Calculated properties

Be$_2$RaAsP (Cmcm, no. 63) | PBEsol (remark: doubtful: the gap is so narrow that the bands may be inverted) | conduction-band effective mass 0.48 m_e